Computed values

PBEsol predicts that ZrO2 (Pca21) (remark: doubtful: it includes the strain energy of another functional's geometry) has a formation enthalpy of -3.53 eV/atom. Experimentally, ZrO2 (phase not stated) has a formation enthalpy of -1097 kJ/mol (298 K).
PBE predicts that zircon-type VGdO4 (biaxially strained by +1% in the (001) plane) has a maximum local spin moment of 6.779 Bohr magnetons, a strain energy Es of 1.489 meV/atom and an average in-plane stress (tensile positive) of 1.970 GPa.
rev-vdW-DF2 predicts that CdI2-type RhTe2 has a D_calc of 8.209 g/cm³, an average distance from each atom to its closest neighbor of 2.660 Å, a lattice constant a of 3.932 Å, a unit cell dimension c of 5.409 Å and an average distance from the Rh site to its 6 nearest neighbors of 2.660 Å. Experimentally, RhTe2 (P-3m1) has a density of 8.26 g/cm³ (X-ray density) and a = 3.92, c = 5.41 Å (CdI2 type, high-temperature form, quenched from 1200 C, X-ray diffraction).
PBE gives intermetallic Fe3Co2Mn (P4/mmm) ((001) plane strained biaxially by -3%, remaining dimensions unchanged) an average distance from each atom to its closest neighbor of 2.403 Å, a shortest Mn–neighbor distance in the first coordination shell of 2.402 Å and a longest Mn–neighbour distance in the first coordination sphere of 2.402 Å.
SevenNet-0 (machine-learned potential) predicts that lithium gold fluoride (LiAuF6) (R-3) (biaxially strained by +0.8% in the (0001) plane) has a strain energy Es of 0.117 meV/atom and an average in-plane stress (tensile positive) of 0.167 GPa.
r2SCAN predicts that rock salt InAs (biaxially strained by +1.6% in the (111) plane) has a lattice constant a of 5.719 Å, a D_calc of 6.741 g/cm³, an average distance from each atom to its closest neighbor of 2.860 Å, a shortest In–neighbor distance in the first coordination shell of 2.860 Å, a longest In–neighbour distance in the first coordination sphere of 2.860 Å and a relative change in the (111) interplanar spacing of -1.535 %. As measured, unstrained InAs (F-43m) has a density of 5.66 g/cm³ (given as specific gravity).
PBE+D3(BJ) gives NaLiNbSe2 (P3m1) a lowest q = 0 optical phonon frequency ν_opt (minus sign if imaginary) of 82.82 cm^-1.
rVV10 predicts that tungsten rhenium telluride (WReTe4) (P-6m2) (at 3 GPa) has a lattice constant a of 3.599 Å, a unit cell dimension c of 13.46 Å, a D_calc of 9.683 g/cm³, an average distance from each atom to its closest neighbor of 2.736 Å and an average distance from the W site to its 6 nearest neighbors of 2.761 Å.
PBEsol gives a free-standing 2D crystal of gallium telluride (Ga2Te3) (at the lattice parameters of In2Te3) a density of states within about 0.2 eV of the Fermi energy of 0.728 states/eV per atom.
PBEsol gives cadmium copper oxide (CdCu2O3) (P3m1) (remark: doubtful) a net magnetic moment μ of 0.07 Bohr magnetons per atom.
PET-MAD-S 1.6 (machine-learned potential) predicts that Sn3GeSi2N8 (Pm) (at 2 GPa) has an atomic volume of 13.3 Å³ per atom.
rev-vdW-DF2 predicts that Ni2PAsSe6 (Cm) has a shortest P–neighbor distance in the first coordination shell of 2.266 Å and a longest P–neighbour distance in the first coordination sphere of 2.446 Å.